Calculated properties

| compound | space group | case | functional | remark | result |
|---|---|---|---|---|---|
| Tb(SH)S | P21/m | - | r2SCAN | - | volume 19.3 Å3/atom |
| In₂Sb₂Te₅ | P3̄m1, #164 | - | r2SCAN+rVV10 | - | total magnetic moment per atom 0.00 μ_B/atom |
| TiV₆Cr | Pm3̄, #200 | - | r2SCAN | - | bulk modulus B 167 GPa |
| YInO₃ | P6₃cm, #185 | - | r2SCAN+rVV10, averaged at 300 K | - | ⟨mh*⟩ 2.48 m₀ |
| (010)-oriented Sc₂Co₃Si₅ surface | C2/c, #15 | - | r2SCAN | - | work function φ 4.14 eV |
| Fe3Ni | Cmmm | (100) surface | r2SCAN | - | work function φ 4.13 eV |
| Y4P3 | R-3m | - | optB86b-vdW | - | formation energy from the elements -1.47 eV atom⁻¹ |
| Mg₂Zr₃O₈ | P6₃mc, #186 | - | r2SCANh | - | calculated minimum direct band gap 5.61 eV; calculated E_gap with SO coupling 5.55 eV; density 4.61 g/cm3; formation energy with respect to competing phases 145 meV/atom |
| GeSeS | P21/c | - | r2SCAN+rVV10 | - | MFP below which phonons contribute 50% of κ_lat at 300 K (r²SCAN, BTE) 29.2 nm; relative weight of four-phonon processes in the scattering of heat-conducting phonons at 300 K (r2SCAN Boltzmann transport) 11.3 % |
| LaBi₅O₉ | Cm, #8 | - | DD-RSH-CAM with spin-orbit coupling | - | calculated Eg^dir − Eg (DD-RSH-CAM) 0.02 eV |
| α-SrAl₂O₄ | - | - | Boltzmann equation in the hybrid HSE06 | - | proportion of lattice thermal conductivity due to interband phonon tunnelling at 300 K (Boltzmann transport, HSE06) 22.56 %; max-to-min anisotropy ratio of the phonon thermal conductivity at 300 K from HSE06 BTE calculations 1.17; lowest principal lattice thermal conductivity (LTC) at 300 K from an HSE06 phonon BTE calculation 2.36 W m-1 K-1; mean relative phonon linewidth at 300 K (HSE06) 2.4 %; average lattice thermal conductivity at 300 K from the Boltzmann transport equation (HSE06) 2.60 W m-1 K-1 |
| ZnTe | F-43m | carriers: holes, per-atom: 0.05 | r2SCAN | - | superconducting Tc at 0.05 holes/atom (r2SCAN) 0.0 K; anisotropic Tc at a doping of 0.05 holes per atom (r2SCAN) 0.0 K; r2SCAN λep at a hole doping of 0.05 h⁺/atom 0.195; logarithmic average frequency of the Eliashberg function α²F(ω) from r2SCAN with 0.05 doped holes per atom 8.6 meV |
| Ag₃Hg₂In₃Te₈ | P4̄, #81 | - | G0W0 with spin-orbit coupling | - | calculated Eg 0.33 eV |
| ZrSnO₄ | Cmmm, #65 | - | r2SCAN+rVV10 | - | density 6.10 g/cm3; formation energy with respect to competing phases 48 meV/atom; cohesive energy (E_coh) 6.30 eV atom⁻¹ |
| TaRu₂Zn | Fm3̄m, #225 | - | Eliashberg theory (on r2SCAN's linear response, with PBEsol's spin-orbit correction) | - | electron–phonon coupling constant times mean square phonon energy 161 meV²; Allen-Dynes logarithmic average frequency ωln (r2SCAN, any SOC correction included) 17.1 meV |
| (310)-oriented CaZrV₂O₈ surface | I4̄m2, #119 | - | r2SCAN+rVV10 | - | γ_surf 0.92 J m⁻² |
| (110)-oriented LaTaON₂ surface | Fmmm, #69 | - | r2SCAN | - | γ_surf 1.36 J m⁻² |
| GeSi2S6 | C2/c | - | r2SCAN+rVV10 | - | phononic thermal conductivity κph parallel to the crystallographic a axis at 300 K from the BTE at the r2SCAN level 4.16 W m-1 K-1; b-axis lattice thermal conductivity at 300 K from the Boltzmann transport equation with r2SCAN 3.42 W m-1 K-1; lattice thermal conductivity along the c axis at 300 K (BTE, r2SCAN) 3.21 W m-1 K-1; MFP below which phonons contribute 50% of κ_lat at 300 K (r²SCAN, BTE) 36.4 nm; isotope-pure κph at T = 300 K, averaged over directions (BTE, r2SCAN) 3.63 W m-1 K-1; relative weight of four-phonon processes in the scattering of heat-conducting phonons at 300 K (r2SCAN Boltzmann transport) 13.7 % |
| Ba2CuScO4 | P4/mmm | - | r2SCAN+U+rVV10 | - | total magnetic moment per atom 0.00 μ_B/atom |
| MnFeCl₄ | R3̄m, #166 | - | HSE06, on the structure from r2SCAN+U+rVV10, of the electrons alone, at long wavelengths | - | HSE06 refractive index 1.804; HSE06 birefringence 0.168 |
| CaDy₃Mn₄Si₄ | P4mm, #99 | - | r2SCAN | 4f moments left out | highest magnetic moment on any atom 3.60 μB; volume magnetization μ0M 0.00 T; Fermi-level spin polarization magnitude 0.00 %; energy gain of the FM state over the most stable alternative spin configuration -177 meV per magnetic atom |
| chalcopyrite CuBS₂ | - | - | ensemble Monte Carlo (on r2SCAN's valleys corrected by HSE06) | - | electron drift velocity reduction from E_peak to 2E_peak 15 %; maximum electron drift velocity 1.60 10⁷ cm/s; applied field needed to bring electrons to 90% of their highest drift velocity 41 kV/cm; MC-simulated electron mobility μn along the applied field 940 cm² V⁻¹ s⁻¹; average energy per electron in an electric field of 100 kV/cm 0.304 eV; electron ⟨v⟩ over the first 50 nm travelled at F = 100 kV/cm 1.91 10⁷ cm/s |
| NbRuSb half-Heusler | - | - | r2SCAN | - | highest principal lattice thermal conductivity (LTC) at 300 K from an r2SCAN phonon BTE calculation 23.48 W m-1 K-1; lattice thermal conductivity enhancement on isotopic purification at 300 K (r2SCAN) 3.54 % |
| Sr₂GaTaO₆ | I4/m, #87 | - | HSE06 | - | formation energy from the elements -2.86 eV atom⁻¹ |
| Tb2Rh3Sn5 | Cmc21 | - | r2SCAN | 4f moments left out | total magnetic moment per atom 0.00 μ_B/atom |
| BiO₂ | C2/c, #15 | - | HSE06 | - | lattice thermal conductivity (LTC) along the highest-LTC direction, HSE06-BTE, 300 K 5.42 W m-1 K-1 |
| CuGaSiSe4 | I-4 | temperature: 300, mass of: Cu, mass: 200.6 | Boltzmann equation in r2SCAN, with Cu's mass set to 200.6 | - | average lattice thermal conductivity at 300 K (BTE, r2SCAN) with the atomic mass of one element changed 3.98 W m-1 K-1; lattice thermal conductivity along the most conductive direction at 300 K (BTE, r2SCAN, atomic mass of one element changed) 4.43 W m-1 K-1; r2SCAN BTE phonon thermal conductivity κph in the direction of poorest heat conduction at 300 K, with one element assigned a different mass 3.76 W m-1 K-1; κL,max/κL,min at 300 K (r²SCAN, BTE, mass of one element modified) 1.18; κ_lat (avg., isotopically pure, 300 K, r2SCAN-BTE, mass of one element modified) 4.02 W m-1 K-1; mean phonon Γ/ω at 300 K (r2SCAN BTE, atomic mass of one species altered) 1.88 % |
| NbIBr2Cl | Immm | (011) surface | r2SCAN+rVV10 | - | ionization energy 6.51 eV |
| BiSb₃Se₆ | P2₁/m, #11 | - | r2SCAN+rVV10 | - | volume 27.9 Å3/atom |
| TlMnF3 | Pm-3m | - | r2SCAN | - | bulk modulus B 76 GPa |
| CaNi₂GeAs | I4mm, #107 | - | r2SCAN | - | formation energy from the elements -0.66 eV atom⁻¹ |
| Cs₂RuO₄ | Pnma, #62 | - | r2SCAN | - | total magnetic moment per atom 0.00 μ_B/atom |